Computed values

We ran r²SCAN on Hf5Ta3N12 in Pm and found that its cell volume per atom is 11.3 Å^3/atom.